Computed values

DFT-r2SCAN predicts that Hf4InPC2 (P-6m2, #187) has a volume of 16 Å³ per atom.
DFT-r2SCAN predicts that Y4Hf3ZrPb4 (C2/m) has a calculated band gap of 0.0 eV.
DD-r2SCANH gives Be2ZnSe3 (Cc) (+3.6% biaxial strain in the (001) plane) a calculated band gap of 3.9 eV.
DFT-PBEsol gives CdZn2SeTe2 (P2, #3) ([010] axis strained by +2.4%, remaining dimensions unchanged) (remark: doubtful: the gap is so narrow that the bands may be crossed or inverted) a calculated smallest direct gap of 0.304 eV.
DFT-PBEsol gives epsilon-Ti2N (P42/mnm) (-3% biaxial strain in the (110) plane) a density of states within about 0.2 eV of the Fermi level of 0.464 states/eV per atom, an energy relative to the unstrained cell of 37.50 meV/atom and a mean in-plane stress, positive in tension of -17.52 GPa.
PBEsol+DMFT predicts that Zn2TiO4 (Fd-3m) has a largest lasting moment of a d shell in the paramagnet of 0.000 μB and a largest instantaneous moment of a d shell of 1.201 μB.
PET-OMat-S+D3(BJ) (machine-learned potential) gives Sc2S2Se (Immm, #71) a shear modulus (Hill average) of 33.65 GPa, a Young's modulus (Hill average) of 84.07 GPa, a Poisson's ratio (Hill average) of 0.249, a longitudinal speed of sound in a polycrystal of 5.336 km/s, a transverse speed of sound in a polycrystal of 3.084 km/s and an elastic Debye temperature of 364.5 K.
DFT-r2SCAN predicts that AgAu5In2 (I4/mmm, #139) (remark: doubtful: the k-mesh, or the interpolation on it, may be too coarse) has a lattice constant a of 6.140 Å and a lattice constant c of 7.818 Å.
WC predicts that HfZrN (P3m1, #156) has a density of states within about 0.2 eV of the Fermi level of 0.927 states/eV per atom and a mean Fermi velocity of 2.708 10⁵ m/s.
DFT-r2SCAN predicts that Ta2RuCN2 (Pm, #6) has a volume of 11 Å³ per atom.
B1WC predicts that YOF (F-43m, #216) (lattice fixed to that of LaOF) has a lowest optical phonon at the zone centre (negative if imaginary) of 119.5 cm⁻¹.
rMS-RPBEl gives SrAlGa4 (P6/mmm, #191) (lattice fixed to that of SrMgGa4) a density of states within about 0.2 eV of the Fermi level of 0.352 states/eV per atom.
r2SCAN+rVV10 gives TaTiMoS6 (P3m1) a density of states within about 0.2 eV of the Fermi level of 0.374 states/eV per atom.
DFT-r2SCAN gives MgCdHg4Te6 (P3m1) (+0.5% biaxial strain in the (0001) plane) a volume of 35 Å³ per atom.
PET-OMAD-S (machine-learned potential) predicts that phi-AgIn2 (I4/mcm) (-4.5% biaxial strain in the (110) plane) has an energy relative to the unstrained cell of 27.19 meV/atom and a mean in-plane stress, positive in tension of -4.962 GPa.
DFT-PBEsol predicts that NiCo2Ge2 (P3m1) has an elastic constant C33 of 377.9 GPa, an elastic constant C44 of 58.36 GPa, a Drude plasma energy (mean over directions) of 4.003 eV, a Drude plasma energy (in the basal plane) of 4.425 eV, a Drude plasma energy (along c) of 2.983 eV and a resistivity times mean free path, ρλ (mean over directions) of 10.49 10⁻¹⁶ Ω m².
PBEsol on HSE06 bands with spin–orbit coupling predicts that AlBN2 (P-4m2, #115) ([100], [001] shear strain component = +2.25%) has an electron mobility at 300 K (mean over directions) of 635.5 cm²/(V s) and a hole mobility at 300 K (mean over directions) of 86.66 cm²/(V s).
DFT-r2SCAN gives TaRuFe4 (F-43m) (remark: doubtful) a volume of 13 Å³ per atom.
MACE-MPA-0 (machine-learned potential) gives Ta2NbSn3Se6 (P-62m, #189) a bulk modulus of 60 GPa.
DD-r2SCANH gives Ga2Si2O7 (C2/m, #12) a calculated smallest direct gap of 7.528 eV.
DFT-HSE06 gives MoRuNiAl (F-43m, #216) a net moment of 0.7 μB per atom.
DFT-PBEsol predicts that SrCaHf2O6 (Imm2) has a hole mass (harmonic mean over directions) of 0.773 m_e, a shear modulus (Hill average) of 70.88 GPa, a Young's modulus (Hill average) of 186.2 GPa, a Poisson's ratio (Hill average) of 0.314 and a longitudinal speed of sound in a polycrystal of 5.961 km/s.
DFT-PBEsol gives Ti3InN (Pmmm) a density of states within about 0.2 eV of the Fermi level of 0.735 states/eV per atom, a shear modulus (Hill average) of 59.51 GPa, a Young's modulus (Hill average) of 156.1 GPa, a Drude plasma energy (mean over directions) of 2.839 eV, a resistivity times mean free path, ρλ (mean over directions) of 15.30 10⁻¹⁶ Ω m² and a Poisson's ratio (Hill average) of 0.311.
DFT-PBEsol predicts that CsSiH3 (P21/m, #11) has an energy of formation of -0.2 eV per atom.
DFT-PBEsol gives K2NaBi (F-43m, #216) (remark: doubtful: the gap is so narrow that the bands may be crossed or inverted) a calculated smallest direct gap of 0.123 eV.
DFT-HSE06 predicts that HfZr2Cu (P4/mmm, #123) ((001)-plane biaxial strain: +0.8%) has a volume of 20 Å³ per atom.
HSE06+BSE gives CsCaLaCl6 (P312, #149) (remark: doubtful) a binding energy of the lowest direct exciton of 2.319 eV, an energy of the lowest bright exciton of 4.770 eV and a refractive index at 589 nm with excitons of 1.696.
EAM (force field) predicts that hcp Al (ε_[0001] = +0.8%, uniaxial) (remark: without LO-TO splitting) has a top optical phonon of 284 cm⁻¹.
DFT-r2SCAN predicts that KAsS2 (P-3m1, #164) has an onset of strong absorption (10 per μm) of 2.116 eV, a reflectance at 589 nm of 37.98 %, a refractive index at 589 nm of 4.158, an extinction coefficient at 589 nm of 0.461, a refractive index at 193 nm of 0.532 and an extinction coefficient at 193 nm of 1.679.
optB88-vdW gives Sn2GeS2Se4 (P3m1, #156) an elastic constant C44 of 8.65 GPa and a Poisson's ratio (Hill average) of 0.289.
DFT-r2SCAN predicts that Sn7C (Pmm2, #25) has a volume of 30 Å³ per atom.
DFT-HSE06 predicts that RbLiZrF6 (P312, #149) (remark: doubtful) has a mean electron mass of 5.58 electron masses.